Computed values

According to SevenNet-l3i5 (machine-learned potential), a (100)-oriented tetragonal Hf-W-Ga compound Hf2WGa2 surface (space group No. 127) (film 10.3 angstroms in thickness) has a γ_surf of 1.67 J/m2.
At the r2SCAN level, a N-on-P substitution (site 1 of 2) in hexagonal Sc4P3Te (space group No. 194) (1 out of 18) shows a density of states within about 0.4 eV of the Fermi energy of 0.261 states/eV per atom.
According to r2SCAN, neutral Ni on the Ag site in tetragonal Ni-Ag-Al compound Ni4AgAl5 (space group No. 123) (40-atom simulation cell) has an average outward relaxation of the first-neighbor shell around the defect of -0.076 Å and a displacement d_max of the most displaced host atom of 0.138 Å.
According to PET-OMat-S (machine-learned potential), Cd substituting for Pd (13-fold site) in Pd6Al5 (space group C2/m) (1 in 18) (remark: doubtful: a label or description may not fit the structure that was computed) has a substitutional energy of 1.03 eV.
According to HSE06, YIr4Ga6 (space group I-42m) has a density of states within about 0.4 eV of the Fermi energy of 0.442 states/eV per atom.
At the r2SCAN level, a Zr-on-Ta substitution (site 3 of 4) in rhombohedral HfTa2WC4 (hafnium tantalum tungsten carbide) (space group No. 160) (x_Zr = 25%) shows a density of states within about 0.4 eV of the Fermi energy of 0.286 states/eV per atom.
At the HSE06 level, Li substituting for Ti in AlB2-type TiB2 (space group P6/mmm) (1 in 8) shows a density of states within about 0.4 eV of the Fermi energy of 0.142 states/eV per atom.
At the HSE06 level, the (100) surface of Zr2Zn3 (space group Fdd2) (9.3 Å film) (remark: doubtful: it includes the strain energy of another functional's geometry) shows a γ_surf of 1.81 J/m2.
At the PBEsol level, a Sn-on-Nb substitution in tetragonal Na2TlNbO4 (sodium thallium niobium oxide) (space group No. 121) (1 out of 4) shows a total magnetization of the cell of 1 μ_B and a largest local spin magnetic moment μ_spin of 0.120 μ_B.
Measurements on undoped Ta2O5 (phase not stated) find a band gap of 4.0 eV. According to r2SCAN, Te substituting for Ta in Ta2O5 (space group Cmmm) (12.5% Te) has a calculated width of the largest electronic gap close to EF of 1.173 eV and a calculated occupied-unoccupied gap of 0.000 eV.
According to r2SCAN, monoclinic VSn2TaSe8 (vanadium tin tantalum selenide) (space group No. 10) has a net magnetization of 0.10 μB/atom.
At the SG4 level, orthorhombic Zr2VGe6 (zirconium vanadium germanide) (space group No. 21) shows a formation energy of -0.55 eV atom⁻¹.